Computed values

Crystal	Case	Method	Remark	Solute binding energy relative to a substitutional site in bulk NiSi2, negative if bound [eV]
C1 (CaF2-type) NiSi2 with P substituted on Si sites at the Σ11 (113)[1-10] symmetric tilt grain boundary	substituting on the most compressed Si site, one solute atom per 0.72 nm²	r²SCAN	not checked against measurements	0.12